Computed values

formula & space group & case & theory & result \\
\hline
Cd10P2O4S9F4 & I-4 & (001) surface & r2SCAN+rVV10 & semilocal ionisation energy 7.55 eV; semilocal electron affinity 5.86 eV \\
LaAgGaTaO$_6$ & No. 4 & Zn at the Ga position & r2SCAN, against HSE06's band edges & dopant acceptor level above the valence-band top 0.95 eV; defect's deepest level, from the nearer band edge 0.95 eV \\
willemite-type Zn$_2$GeO$_4$ & - & - & r2SCAN+rVV10 & mean electron mass 0.31 electron masses \\
G-phase Sc$_6$Ni$_{16}$Ge$_7$ & - & - & r2SCAN & volume 13.3 Å³ per atom \\
BaAc$_3$Cu$_2$N$_4$ & No. 38 & - & r2SCAN & shear modulus 45 GPa; Young's modulus 117 GPa \\
Ba$_3$In$_2$O$_6$ & No. 139 & - & r2SCAN & energy of formation -2.41 eV per atom \\
Ba$_{25}$TiF$_{54}$ & No. 1 & - & r2SCAN & bulk modulus 52 GPa \\
Fe$_6$CuAlC & No. 216 & (100) surface & r2SCAN & surface energy 2.06 J/m² \\
Fe$_5$Rh$_4$Al & No. 38 & - & r2SCAN & net moment 1.84 μB per atom \\
Ca$_2$Ir & No. 225 & - & r2SCAN+rVV10 & density 5.76 g/cm³; energy above competing phases 155 meV/atom; cohesive energy 4.19 eV/atom; states at Fermi level 0.89 per eV per atom \\
Al2WO6 & Pbcn & - & DD-r2SCANH with spin-orbit coupling & excess of the least direct gap over the band gap by DD-r2SCANH 0.02 eV \\
η-Hf$_3$N$_2$ & No. 166 & - & r2SCAN & shear modulus 152 GPa; Young's modulus 371 GPa \\